Calculated properties

| crystal | space group | case | theory | remark | result | measured |
|---|---|---|---|---|---|---|
| intermetallic IrSn2(3 1 1) slab | Fm-3m | 5.7 Å slab | r2SCAN+SOC | - | work function 4.59 eV | - |
| W4Mo4Cr | Fmmm | (100) surface, 8.8 Å film | HSE06 | - | work function 4.82 eV | - |
| lanthanum silver oxide La4Ag2O | I4/mmm | neutral H at an interstitial site, 35-atom host supercell, chemical potentials taken from the elemental phases | r2SCAN+rVV10+SOC | doubtful: it includes the strain energy of another functional's geometry | formation energy E_f -0.65 eV | - |
| intermetallic MgScIr4Ga2 | P4/mmm | - | r2SCAN | - | ΔEf -0.70 eV atom⁻¹ | - |
| calcium bismuth tantalum oxide Ca2BiTaO6 | R-3 | neutral O self-interstitial, 30-site supercell | DD-r2SCANH | doubtful: the cells may differ in a second way, such as a distortion that only some of them made, so their differences needn't come from the stated change | computed largest spacing between adjacent energy levels near the Fermi level 4.548 eV; computed energy gap between occupied and unoccupied states 4.548 eV | - |
| yttrium scandium indium nitride Y3Sc2InN6 | C2/m | (1 0 0) face, 5.0 Å slab | HSE06 | - | computed smallest valence-to-conduction band gap at the same k-point 0.200 eV | - |
| intermetallic Ru2RhCoAl4(11-20) slab | R3m | 6.2 Å slab | LDA | - | density of states N(E) averaged over approximately EF ± 0.2 eV 0.915 states/eV per atom | - |
| VPd | Pnma | (110) surface, 7.9 Å film | r2SCAN | doubtful: the cells may be in different spin or electronic states, so their differences needn't come from the stated change | density of states N(E) averaged over approximately EF ± 0.2 eV 1.065 states/eV per atom | - |
| LaIrGe | - | (001) film, about 10 Å thick (on the ordered crystal's own axes), with Y for the outermost La | LDA | - | density of states N(E) averaged over approximately EF ± 0.2 eV 0.497 states/eV per atom | - |
| ordered AlP0.8Sb0.2(0 1 0) slab | Cm | 5.9 Å slab | r2SCAN | - | surface energy γ 0.95 J m-2 | - |
| ScPd4Au3 | I4/mmm | (100) surface, 6.1 Å film | r2SCAN | - | work function 4.74 eV | - |
| niobium selenide Nb3Se5 | P1 | S-on-Se substitution (site 4 of 10), substituted fraction x = 1/30 | HISS+SOC | - | computed energy gap between occupied and unoccupied states 0.000 eV | - |
| intermetallic Ir2ZnAl | Fm-3m | - | r2SCAN | - | density of states N(E) averaged over approximately EF ± 0.2 eV 0.234 states/eV per atom; Fermi velocity averaged over the Fermi surface 10.34 10⁵ m/s | - |
| intermetallic MnFe2Al | Fm-3m | Zn-on-Mn substitution, substituted fraction x = 1/8 | PBEsol+DMFT | not the ground state | max. long-lived d moment (PM state) 2.916 μ_B; max. d-shell μ_inst 3.230 μ_B | - |
| ordered BaSe0.25Te0.75 | Cmmm | Sb-on-Se substitution, substituted fraction x = 1/4 | HSE06 | doubtful: the k-mesh, or the interpolation on it, may be too coarse | computed largest spacing between adjacent energy levels near the Fermi level 1.417 eV; computed energy gap between occupied and unoccupied states 0.000 eV | - |
| intermetallic Y3NiSn5(10-10) slab | P-62m | 19.9 Å slab | LDA | - | computed energy gap 0.00 eV | - |
| Mo3Re2S7Te3 | Cm | neutral S-on-Re antisite (site 1 of 2), 30-atom cell | r2SCAN-L | - | computed energy gap between occupied and unoccupied states 0.000 eV | - |
| Cu2CdSiS3Te | Cm | P substituting for S (site 1 of 2), 1 in 12 | r2SCAN | - | unit cell dimension a 8.024 Å; b-axis lattice constant 7.876 Å; c-axis length 6.601 Å; mean dopant-site bond length (CN = 4) 2.281 Å; ΔV/V (per-atom volumes) 0.243 % | - |
| NaLiCuF6 | P312 | - | PBEsol | - | density of states N(E) averaged over approximately EF ± 0.2 eV 0.591 states/eV per atom; spin polarisation near the Fermi level 99.97 %; maximum atom-resolved spin moment 0.509 μ_B | - |
| intermetallic YScZr6Cu4 | I4mm | - | r2SCAN | - | density ρ 6.510 g/cm^3; mean nearest-neighbour (NN) spacing 2.858 Å; unit cell dimension a 4.569 Å; c-axis length 22.86 Å; average distance between Sc and its 13 nearest neighbours 3.188 Å; average distance between Y and its 13 nearest neighbours 3.189 Å | - |
| L12 InPt3 | - | Ir-on-Pt substitution, substituted fraction x = 1/24 | r2SCAN | - | density of states N(E) averaged over approximately EF ± 0.4 eV 0.679 states/eV per atom | - |
| minium (trilead tetraoxide) | - | - | r2SCAN | - | computed largest spacing between adjacent energy levels near the Fermi level 1.494 eV; computed energy gap between occupied and unoccupied states 1.494 eV | band gap = 2.25 eV (red lead) |
| Ga2AlNP2 | I-4m2 | (100) surface, 3.6 Å film | r2SCAN+D3(BJ) | - | VBM depth below vacuum 5.44 eV | - |
| intermetallic W2RuIr4Cu(11-20) slab | P3m1 | 4.1 Å slab | PBEsol | - | computed energy gap 0.00 eV | - |
| nickel gold silicide Ni4Au2Si7 | C2/m | (0 0 1) face, 14.9 Å slab | HSE06 | - | work function 4.97 eV | - |
| BaCuPS4 | I-4 | neutral Cu vacancy, 28-atom cell, from the pure elements | LDA | - | formation energy E_f -0.03 eV | - |
| Hf2NbAl | Cmcm | - | HSE06 | - | density of states N(E) averaged over approximately EF ± 0.2 eV 0.576 states/eV per atom | - |
| ordered Rb0.5Na0.5CdBi | P4mm | - | r2SCAN | - | unit cell dimension a 4.809 Å; c-axis length 8.917 Å; density ρ 6.050 g/cm^3; mean nearest-neighbour (NN) spacing 3.200 Å; average distance between Cd and its 4 nearest neighbours 3.046 Å | - |
| intermetallic TiNb2Sn | P4_2/mmc | - | HSE06 | - | density of states N(E) averaged over approximately EF ± 0.4 eV 0.869 states/eV per atom | - |
| Al5AsGaP5 | R3 | - | B1WC | - | computed energy gap 2.59 eV | - |
| Nb2RhCo | P4/mmm | (110) surface, 4.0 Å film | PET-OMat-S (machine-learned potential) | - | surface energy γ 2.16 J m-2 | - |
| ordered Sc0.4Ga0.2Al0.4N | Imm2 | neutral Ga self-interstitial, 50-atom host supercell, chemical potentials taken from the elemental phases | r2SCAN+D3(BJ) | - | formation energy E_f 6.61 eV | - |